Compound; Symmetry; Case; Method; Crystal cohesive energy [eV atom⁻¹]; observed
C15 NbCo2; Fd-3m, cubic; single point on the r2SCAN geometry; RPA; 5.17; -
monoclinic Ba(IO3)2·H2O; C2/c, monoclinic; -; r2SCAN meta-GGA; 3.55; -
orthorhombic CsNbB2O6; Pmn2_1, orthorhombic; -; r2SCAN meta-GGA; 6.37; -
Cr3Si-type Nb3Al; -; -; r2SCAN meta-GGA; 5.95; -
aragonite CaCO3; -; -; r2SCAN+rVV10; 6.18; CaCO3 (R-3c): cohesive energy 2849.3 kJ/mol, or 5.9062 eV per atom (298 K, standard enthalpy of atomisation)
alpha-NaVO3; C2/c; -; r2SCAN meta-GGA; 5.36; -
tetragonal Bi2O2Se; I4/mmm, tetragonal; -; r2SCAN meta-GGA; 3.58; -
monoclinic CuF2; P21/c; -; r2SCAN+rVV10; 3.82; cohesive energy 3.55 eV per atom (heats of formation)